Computed values

Q: What does r2SCAN+rVV10 give for initially clean, unterminated 4H-SiC(11-20) after adsorbing 1.9 nm⁻² of H (1.07 nm² cell)?
A: The n_bb,broken per simulation cell is 0.

Q: What does DFT-r2SCAN give for migration of the nitrogen interstitial in Ta2AlC [#194] (at the highest saddle for diffusion within the (001) plane, N next to 2 Al and 1 Ta)?
A: The lower vibrational energy ħω of N perpendicular to the migration path (host atoms fixed) is 67 meV and the higher vibrational energy ħω of N perpendicular to the migration path (host atoms fixed) is 81 meV.

Q: What does DD-PBE0 on HSE06 geometries give for the Li_Mg–Na_Mg center in rock-salt magnesium oxide (charge -1, spin 1/2, about Cs symmetry, nucleus: Mg with 6 O at 2.03 to 2.14 Å, 2.03 Å from the atom with the most spin) (remark: HSE06, which gave the structure, may spread the hole too far)?
A: The ²⁵Mg nuclear quadrupole coupling constant is 1.84 MHz and the integrated spin magnetization in the atom's Voronoi volume is -0.003 electrons.

Q: What does DFT-r2SCAN give for diffusion of S along the boundary of a Σ7 (321)[-111] symmetric tilt bicrystal of fcc Ir (remark: this method missed its lab check)?
A: The segregation energy from the energetically most favorable site in bulk iridium (negative if exothermic) is -2.03 eV.

Q: What does PBEsol (partly with r2SCAN force constants) + T-matrix and Boltzmann transport give for Cr on Zn's site in wurtzite ZnO [P63mc] (charge +2, 2 unpaired electrons, no free-carrier scattering, averaged over directions) (remark: the same calculation in r2SCAN missed its lab check on dopants that give free carriers; the defect's scattering is probably a little low; leaves out scattering by the defect's spin or reorientation)?
A: The defect concentration giving Δκ_L/κ_L,0 = −10% at 300 K is 3.2e+19 per cm³ and the defect concentration giving Δκ_L/κ_L,0 = −50% at 300 K is 4.7e+20 per cm³.

Task: estimate the optB88-vdW//rev-vdW-DF2 result for the reaction AlH3(N(CH3)3)* → AlH2(N(CH3)3)* + H* on Mo(110) precovered with 2.9 (CH3)3CN per nm² (1.75 nm² cell) (remark: the same calculation in rev-vdW-DF2 missed its lab check on clean surfaces' barriers; the clean surface's cell may differ in width).
Answer: TS energy shift, covered minus clean surface, gas-referenced 0.93 eV

Q: What does rev-vdW-DF2 give for SiHI2 on the Ni-terminated (100) surface of δ-Ni2Si (axes b < a < c) bearing 13.4 Si atoms per nm² (1.05 nm² cell) (remark: this method missed its lab check on clean surfaces; the surface itself rearranges)?
A: The ΔE_f (vs. HI(g), SiH4(g), H2(g)) is -2.73 eV.

Q: What does RPBE//rev-vdW-DF2 give for CoH(PF3)4 adsorbed on Si-terminated CoSi2(111) precovered with 8.1 H per nm² (1.49 nm² cell) (remark: the same calculation in rev-vdW-DF2 missed its lab check on clean surfaces; the layer has a lower arrangement that the search missed)?
A: The adsorbate binding energy (negative = attractive) is 0.12 eV and the adsorption energy penalty vs. the clean surface (positive = weaker binding) is -0.15 eV.

Q: What does LAK on r2SCAN geometries give for a metal with a share of the trapped electrons at interstitial H (charge -1; with two electrons trapped on metals) in amorphous In-Ga-Zn oxide (In:Ga:Zn = 1:2:1) (remark: such values missed their lab check, which had only other elements; a learned potential made the glass; some sites may ionize in a larger cell; most sites include a lasting rearrangement of the glass; most sites are probably less stable than at charge +1)?
A: The mean absolute ¹¹⁵In NQCC (C_Q) for the 4 sites with 5 O in the first coordination shell is 334 MHz.

Q: What does HSE06 on r2SCAN geometries give for an O atom (bonded to 2 In and 1 Ga; 3.95 Å from the defect) at interstitial H (charge -1; as a hydroxyl; nearest metals In at 2.7 Å, Zn at 2.7 Å, Zn at 2.7 Å, Ga at 2.9 Å and Zn at 3.0 Å) in amorphous In-Ga-Zn oxide (In:Ga:Zn = 2:1:2) (remark: such values missed their lab check; a learned potential made the glass; metals trap two of the electrons, and in HSE06 such forms are almost never as stable as charge +1; includes a lasting rearrangement of the glass)?
A: The C_Q (e²qQ/h) of ¹⁷O is 4.05 MHz.

Q: What does r2SCAN+rVV10 give for a gain peak (mostly the scissor of CH2 bonded to C and Si) in the infrared difference spectrum (after less before, reacting groups only, field normal to the surface, 20 cm-1 line width) of the step O-H* + O-Si(nPr)Cl2* → (O)2Si(nPr)Cl* + HCl (earlier: Si(nPr)Cl3 binds at O-H and loses Cl as HCl) on amorphous SiO2 with 4.1 OH per nm² (1.5 nm² cell) (remark: not checked against measurements; one small patch, and a learned potential made the glass; the product may have lower forms)?
A: The infrared intensity per cell of a single line as high as the gain peak is 4.4 km/mol.

Task: estimate the optB86b-vdW result for a bilayer of H-WSTe (S-W-Te from the bottom) in AbA AbA stacking (sites lettered from the bottom, anions in capitals) (remark: not checked against measurements; rough, as the gap is nearly or fully closed; sensitive to the choice of valence shells).
Answer: total energy relative to the AbA BcB configuration 83.33 meV per unit cell and vertical separation between the closest atomic planes of neighboring layers 3.846 Å

Task: estimate the LAK on r2SCAN geometries result for an O atom (bonded to 2 In and 1 Ga; 3.64 Å from the defect) at an O vacancy (charge +2; the missing O was bonded to 1 In and 2 Ga; nearest metals Ga at 2.1 Å, Ga at 2.2 Å, In at 2.3 Å, Ga at 3.2 Å and In at 3.5 Å) in amorphous indium-gallium oxide (2:1 In:Ga) (remark: such values missed their lab check; a learned potential made the glass).
Answer: C_Q (e²qQ/h) of ¹⁷O -2.65 MHz

Task: estimate the RPBE result for Sn diffusion along the coincidence interface of Cu(111) with O-terminated α-quartz SiO2(0001) (matched at 4:1 surface cells, rotated by 0°, SiO2 strained by 2.8% and 2.8%) (remark: the same calculation in r2SCAN missed its lab check; an idealized interface).
Answer: segregation energy from the energetically most favorable site in bulk copper (negative if exothermic) -0.54 eV

Q: What does rev-vdW-DF2//r2SCAN+rVV10 give for the reaction Si-H* + ZrCp(NMe2)3 → Si-Zr(C5H5)(NMe2)2* + HNMe2 (ligand exchange on a hydrogen-ended surface) on (2×1)-reconstructed Si0.5Ge0.5(100) surface with each dimer atom capped by a single hydrogen atom (1.22 nm² cell) (remark: not checked against measurements; a lower path may exist; one random arrangement of the alloy)?
A: The E_a from the adsorbed state is 0.51 eV, the energy of the transition state above the separated reactants is -0.11 eV, the reverse barrier from the adsorbed products is 0.50 eV and the energetic span δE, max(E_j − E_i) with state j after state i, desorption included is 0.51 eV.

Task: estimate the rev-vdW-DF2 result for the reaction SiClCH3* → CH3* + SiCl* on Mo/Si-terminated tetragonal MoSi2(110) (remark: this method missed its lab check).
Answer: transition-state energy relative to the adsorbed reactant 0.97 eV

Q: What does r2SCAN on HSE06 geometries give for the Si_Hf–Li_i center in monoclinic hafnium oxide [#14] (charge 0, spin 1/2, about C1 symmetry, nucleus: Li with 5 O at 1.90 to 2.21 Å, 1 Si at 2.36 Å and 4 Hf at 2.63 to 2.80 Å, part of the defect, 2.36 Å from the atom with the most spin) (remark: this charge is never the stable one)?
A: The isotropic HFCC of ⁷Li is 29.1 MHz, the dipolar HFCC A_dip of ⁷Li (A∥ = A_iso + 2A_dip) is 5.52 MHz, the C_Q(⁷Li) is -0.11 MHz and the integrated spin magnetization in the atom's Voronoi volume is 0.117 electrons.

Q: What does HSE06-D3(BJ) on r2SCAN+rVV10 geometries give for a bilayer of GaSe-type GaInSe2 (Se-Ga-In-Se from the bottom) in AbbA BccB stacking (sites lettered from the bottom, anions in capitals) (remark: not checked against measurements)?
A: The change in electrostatic potential from the bottom vacuum to the top vacuum is -507.3 mV.

Task: estimate the harmonic transition-state theory on RPBE//rev-vdW-DF2 result for the reaction WOF3* → WOF2* + F* on Si-terminated tetragonal WSi2(112) precovered with 12.9 O per nm² (1.24 nm² cell) (remark: the surface itself rearranges; the layer rearranges into a higher form than its reference, and a lower one may exist; may include a further rebuilding of the surface; may be too fast, as any rise to the separated fragments isn't counted; a reactant or product has no intact minimum; further bonds break past the saddle).
Answer: log10(k_1/s⁻¹), forward step, T = 200 °C 12.6, log10(k_1/s⁻¹), forward step, T = 300 °C 12.6 and log10(k_1/s⁻¹), forward step, T = 400 °C 12.7

Task: estimate the HISS result for the V_O–V_O center in ordered Hf0.5Zr0.5O2 [#7] (on the O site with 2 Hf + 2 Zr neighbours at a mean 2.19 Å and the O site with 2 Hf + 2 Zr neighbours at a mean 2.19 Å, net spin 1 μB at charge -1 and 0 μB at charge -2, in a metastable form at charge -2) (remark: one charge is never the lowest (negative U); such barriers missed their lab check, and real ones can be far lower).
Answer: classical electron-capture energy barrier from the crossing of the configuration-coordinate curves, initial charge -1 0.00 eV and Marcus electron-capture barrier, q = -1 0.00 eV

Q: What does DFT-HSE06 give for the Mn_Ga–Zn_Ga center in hexagonal gallium nitride (charge +1, spin 1, about Cs symmetry, nucleus: Ga with 4 N at 1.92 to 2.02 Å, 3.19 Å from the atom with the most spin, mean of 2 alike) (remark: the isotropic part lacks core polarization)?
A: The ⁶⁹Ga principal hyperfine coupling constant (smallest in magnitude) is 26.9 MHz, the intermediate-magnitude principal value of the ⁶⁹Ga hyperfine tensor is 27.1 MHz and the ⁶⁹Ga A-tensor eigenvalue of largest magnitude is 32.9 MHz.

Q: What does rev-vdW-DF2 give for the band of the rock of CH3 bonded to N (the 2nd highest in wavenumber of 3 such; 3 modes per cell) at the reacting site after the step N-H* + Hf(NMe2)4 → N-Hf(NMe2)3* + HNMe2 on β-Si3N4(10-10) with 4.5 NH2 and 4.5 NH per nm² (1.3 nm² cell) (remark: not checked against measurements; the product may have lower forms)?
A: The infrared intensity per cell for polarization perpendicular to the surface is 6.2 km/mol.

Q: What does DFT-r2SCAN give for a Zn atom (bonded to 5 O; 3.75 Å from the defect) at an O vacancy with one H 2.3 Å away (charge -1; as H on metal; the missing O was bonded to 3 In and 1 Ga; the metals nearest to the vacant site are In at 1.9 Å, In at 1.9 Å, Ga at 2.1 Å, In at 2.6 Å and Ga at 3.6 Å) in a-InGaZnO4 (remark: not checked against measurements; a learned potential made the glass; it may ionize in a larger cell; metals trap two of the electrons, and in HSE06 such forms are almost never as stable as charge +1; without the cell's charged background, about 0.2 eV higher per unit of positive charge; with the core hole its sign may differ)?
A: The initial-state Zn 1s core-level binding energy shift relative to the Zn average in the defect-free film is 0.12 eV and the initial-state Zn 1s core-level binding energy shift relative to the same atom in the defect-free structure is -0.05 eV.

Q: What does DFT-PBEsol give for antipolar orthorhombic (Pbca) ZrO2 doped with 6.25 cat.% Ba, charge-compensated by oxygen vacancies on 3.12% of the O sites (clamped to the polar phase's (111) plane at +2% biaxial strain, in its own lowest orientation, one quasi-random Zr30Ba2O62 cell) (remark: not checked against measurements)?
A: The theoretical band gap (counting any defect levels) is 3.66 eV.